Simulation summary

* CaPdF6 in R-3: r²SCAN ε∞ 2.58, phonon contribution to the static permittivity 2.59, refractive index 1.61, double refraction 0.028, electronic zero-frequency reflectivity R(0) 0.054, electronic part of the polarisability (αel) 9.37 Å³ per formula unit
* ε-Bi2O3: r²SCAN ε∞ 5.13, phonon contribution to the static permittivity 26.0, refractive index 2.27, double refraction 0.203, electronic zero-frequency reflectivity R(0) 0.150, electronic part of the polarisability (αel) 12.6 Å³ per formula unit [experimental value: Bi2O3 (P21/c): refractive index = 2.45 (at 589 nm)]
* half-Heusler ErAuSn: HSE06 ε∞ 18.2, refractive index 4.26, double refraction 0.000, electronic zero-frequency reflectivity R(0) 0.384, electronic part of the polarisability (αel) 14.9 Å³ per formula unit
* TlBr in Cmcm: HSE06 ε∞ 5.24, refractive index 2.29, double refraction 0.142, electronic zero-frequency reflectivity R(0) 0.154, electronic part of the polarisability (αel) 9.14 Å³ per formula unit [experimental value: TlBr (Pm-3m): electronic permittivity = 5.4 (from n squared), refractive index = 2.271 (n_infinity, electronic long-wavelength limit)]
* MgF2 in I41/amd, #141: r²SCAN ε∞ 1.86, phonon contribution to the static permittivity 2.50, refractive index 1.36, double refraction 0.009, electronic zero-frequency reflectivity R(0) 0.024, electronic part of the polarisability (αel) 1.91 Å³ per formula unit [experimental value: MgF2 (P42/mnm): refractive index = 1.34 (polycrystal, at 5000 nm, pressed), size of the birefringence = 0.012 (single crystal, at 589.3 nm); MgF2 (rutile, P42/mnm): electronic permittivity = 1.9]
* CrSiTe3 in R-3, #148: r2SCAN+rVV10 and PBEsol+U ε∞ 15.2, phonon contribution to the static permittivity 0.97, refractive index 3.90, double refraction 0.938, electronic zero-frequency reflectivity R(0) 0.350, electronic part of the polarisability (αel) 27.5 Å³ per formula unit
* Y2GeTe4 in C2/m, #12: HSE06 ε∞ 11.3, refractive index 3.36, double refraction 0.324, electronic zero-frequency reflectivity R(0) 0.293, electronic part of the polarisability (αel) 42.2 Å³ per formula unit
* MgSeF6 in P21/c: r²SCAN ε∞ 2.44, phonon contribution to the static permittivity 7.61, refractive index 1.56, double refraction 0.004, electronic zero-frequency reflectivity R(0) 0.048, electronic part of the polarisability (αel) 8.20 Å³ per formula unit
* mullite-type Bi2Fe2Ga2O9: r2SCAN+U and HSE06 (remark: has imaginary modes) ε∞ 4.49, refractive index 2.12, double refraction 0.033, electronic zero-frequency reflectivity R(0) 0.129, electronic part of the polarisability (αel) 25.9 Å³ per formula unit, highest polar longitudinal optical phonon frequency 880 cm⁻¹
* WO3 in Pbcm: r²SCAN (remark: has imaginary modes) ε∞ 5.16, refractive index 2.27, double refraction 0.326, electronic zero-frequency reflectivity R(0) 0.151, electronic part of the polarisability (αel) 7.74 Å³ per formula unit, highest polar longitudinal optical phonon frequency 1060 cm⁻¹ [experimental value: WO3 (P21/c): electronic permittivity = 5 (300 K), refractive index = 2.5 (single crystal, 298 K, mean of principal indices, modified Chaulnes method), size of the birefringence = 0.42 (single crystal, 298 K, maximum birefringence, modified Chaulnes method)]
* MgZrO3 in R-3, #148: r²SCAN ε∞ 3.86, phonon contribution to the static permittivity 11.4, refractive index 1.96, double refraction 0.157, electronic zero-frequency reflectivity R(0) 0.106, electronic part of the polarisability (αel) 6.76 Å³ per formula unit
* Nd2CuO4 in Cmce: HSE06 ε∞ 4.70, refractive index 2.17, double refraction 0.055, electronic zero-frequency reflectivity R(0) 0.136, electronic part of the polarisability (αel) 12.1 Å³ per formula unit
* WMo3Se2S6 in P-6m2, #187: HSE06 ε∞ 11.4, refractive index 3.38, double refraction 1.414, electronic zero-frequency reflectivity R(0) 0.295, electronic part of the polarisability (αel) 41.6 Å³ per formula unit
* ZnMoF6 in R-3: HSE06 ε∞ 2.43, refractive index 1.56, double refraction 0.023, electronic zero-frequency reflectivity R(0) 0.048, electronic part of the polarisability (αel) 8.10 Å³ per formula unit
* ZnV2O4 in Cm: r2SCAN+U and HSE06 (remark: has imaginary modes) ε∞ 4.67, refractive index 2.16, double refraction 0.094, electronic zero-frequency reflectivity R(0) 0.135, electronic part of the polarisability (αel) 9.84 Å³ per formula unit, highest polar longitudinal optical phonon frequency 731 cm⁻¹
* Fe3OF5 in C2/m, #12: r2SCAN+U and HSE06 ε∞ 2.91, phonon contribution to the static permittivity 5.28, refractive index 1.71, double refraction 0.107, electronic zero-frequency reflectivity R(0) 0.068, electronic part of the polarisability (αel) 9.85 Å³ per formula unit
* pyrochlore Nd2Pt2O7: HSE06 ε∞ 5.99, refractive index 2.45, double refraction 0.000, electronic zero-frequency reflectivity R(0) 0.176, electronic part of the polarisability (αel) 21.1 Å³ per formula unit
* MgInAlS4 in I-4, #82: r²SCAN ε∞ 4.47, phonon contribution to the static permittivity 2.95, refractive index 2.11, double refraction 0.025, electronic zero-frequency reflectivity R(0) 0.128, electronic part of the polarisability (αel) 21.6 Å³ per formula unit
* Zn2VO(PO4)2 in I4cm, #108: HSE06 ε∞ 2.74, refractive index 1.66, double refraction 0.034, electronic zero-frequency reflectivity R(0) 0.061, electronic part of the polarisability (αel) 15.8 Å³ per formula unit
* cubic double perovskite Ba2ZnUO6: r²SCAN (remark: has imaginary modes) ε∞ 4.51, phonon contribution to the static permittivity 17.0, refractive index 2.12, double refraction 0.000, electronic zero-frequency reflectivity R(0) 0.129, electronic part of the polarisability (αel) 19.1 Å³ per formula unit
* NpO2F2 in R-3m, #166: HSE06 ε∞ 2.62, refractive index 1.62, double refraction 0.101, electronic zero-frequency reflectivity R(0) 0.056, electronic part of the polarisability (αel) 6.34 Å³ per formula unit
* PbO in Aem2, #39: HSE06 ε∞ 6.35, refractive index 2.52, double refraction 0.214, electronic zero-frequency reflectivity R(0) 0.186, electronic part of the polarisability (αel) 5.72 Å³ per formula unit [experimental value: PbO (litharge, P4/nmm): refractive index = 2.61 (average index, visible); PbO (phase not stated): size of the birefringence = 0.13]
* Al4SiC4 in P63mc: r²SCAN ε∞ 7.13, phonon contribution to the static permittivity 7.34, refractive index 2.67, double refraction 0.177, electronic zero-frequency reflectivity R(0) 0.207, electronic part of the polarisability (αel) 16.2 Å³ per formula unit
* SrCaMgAs2 in Cmc21, #36: HSE06 ε∞ 7.59, refractive index 2.76, double refraction 0.011, electronic zero-frequency reflectivity R(0) 0.218, electronic part of the polarisability (αel) 21.6 Å³ per formula unit
* BaLa2MnSe5 in I4/mcm, #140: HSE06 ε∞ 6.98, refractive index 2.64, double refraction 0.022, electronic zero-frequency reflectivity R(0) 0.203, electronic part of the polarisability (αel) 39.1 Å³ per formula unit
* TiS3 in P21/m: r2SCAN and r2SCAN+rVV10 ε∞ 9.71, phonon contribution to the static permittivity 3.79, refractive index 3.12, double refraction 1.048, electronic zero-frequency reflectivity R(0) 0.264, electronic part of the polarisability (αel) 13.2 Å³ per formula unit
* CaMgTe2 in R-3m, #166: r2SCAN and r2SCAN+rVV10 ε∞ 6.60, phonon contribution to the static permittivity 8.35, refractive index 2.57, double refraction 0.009, electronic zero-frequency reflectivity R(0) 0.193, electronic part of the polarisability (αel) 18.0 Å³ per formula unit
* Zn2FeCr3O8 in R-3m, #166: r2SCAN+U and HSE06 ε∞ 4.47, phonon contribution to the static permittivity 6.04, refractive index 2.11, double refraction 0.014, electronic zero-frequency reflectivity R(0) 0.128, electronic part of the polarisability (αel) 18.7 Å³ per formula unit
* FeGaF5 in Immm, #71: r2SCAN+U and HSE06 (remark: has imaginary modes) ε∞ 2.18, phonon contribution to the static permittivity 5.77, refractive index 1.48, double refraction 0.012, electronic zero-frequency reflectivity R(0) 0.037, electronic part of the polarisability (αel) 5.98 Å³ per formula unit
* inverse trirutile Cr2TeO6: HSE06 ε∞ 4.58, refractive index 2.14, double refraction 0.162, electronic zero-frequency reflectivity R(0) 0.132, electronic part of the polarisability (αel) 12.2 Å³ per formula unit
* MgRu2O6 in P-31m, #162: r2SCAN and HSE06 ε∞ 7.75, phonon contribution to the static permittivity 19.8, refractive index 2.78, double refraction 0.997, electronic zero-frequency reflectivity R(0) 0.222, electronic part of the polarisability (αel) 16.3 Å³ per formula unit
* Ba3ZnSb2O9 in P63/mmc, #194: r²SCAN ε∞ 3.96, phonon contribution to the static permittivity 15.9, refractive index 1.99, double refraction 0.032, electronic zero-frequency reflectivity R(0) 0.109, electronic part of the polarisability (αel) 25.6 Å³ per formula unit